First-principles data

α-quartz SiO2(10-10) with 7.6 vicinal silanols per nm², etch step (*O)3Si(OH) + HF(g) → (*O)3SiF + H2O(g) (HF replacing OH), 1.31 nm² cell by transition-state theory on HSE06-D3(BJ)//r2SCAN+rVV10 with a ωB97M-V cluster correction (remark: r2SCAN+rVV10 missed its lab check on barriers) → log10 of the rate of crossing the barrier in s⁻¹ (from the gas at 1 Torr, per free site, 25 °C) -9.2, log10 of the rate of crossing the barrier in s⁻¹ (from the gas at 1 Torr, per free site, 250 °C) -4.3, log10 of the rate of crossing the barrier in s⁻¹ (from the gas at 1 Torr, per free site, 600 °C) -1.7, log10 of the rate constant of crossing the barrier in s⁻¹ (from the adsorbed state, 25 °C) -8.5, log10 of the rate constant of crossing the barrier in s⁻¹ (from the adsorbed state, 250 °C) 0.5, log10 of the rate constant of crossing the barrier in s⁻¹ (from the adsorbed state, 600 °C) 5.3
chlorine-passivated Si(100)-2×1 surface with one chlorine atom on each dimer atom, etch step (*Si)2(*SiCl)Si• + CF4(g) → (*Si)2(*SiCl)SiF + CF3(g) (the dangling bond taking F from CF4), 1.18 nm² slab model by transition-state theory on RPBE//r2SCAN+rVV10 (remark: r2SCAN+rVV10 missed its lab check on barriers; semilocal DFT tends to lower or remove radicals' barriers) → log10 of the rate of crossing the barrier in s⁻¹ (from the gas at 1 Torr, per free site, 25 °C) -16.7, log10 of the rate of crossing the barrier in s⁻¹ (from the gas at 1 Torr, per free site, 250 °C) -8.0, log10 of the rate of crossing the barrier in s⁻¹ (from the gas at 1 Torr, per free site, 600 °C) -3.1
Si₀.₅Ge₀.₅(100) 2×1 with a single H bonded to each dimer atom, etch step (*Si)2(*SiH)GeH + Cl2(g) → (*Si)2GeHCl + *SiHCl (Cl2 breaking the Ge-Si dimer bond), initial bond lengths at one Ge site: Ge–H 1.54 Å, Ge–Si 2.40, 2.41, 2.44 Å, cell area 1.22 nm² by transition-state theory on HSE06-D3(BJ)//r2SCAN+rVV10 with a ωB97M-V cluster correction (remark: r2SCAN+rVV10 missed its lab check on barriers; a lower path may exist; one random arrangement of the alloy) → log10 of the rate of crossing the barrier in s⁻¹ (from the gas at 1 Torr, per free site, 25 °C) -8.9, log10 of the rate of crossing the barrier in s⁻¹ (from the gas at 1 Torr, per free site, 250 °C) -3.8, log10 of the rate of crossing the barrier in s⁻¹ (from the gas at 1 Torr, per free site, 600 °C) -0.9, log10 of the rate constant of crossing the barrier in s⁻¹ (from the adsorbed state, 25 °C) -1.9, log10 of the rate constant of crossing the barrier in s⁻¹ (from the adsorbed state, 250 °C) 4.3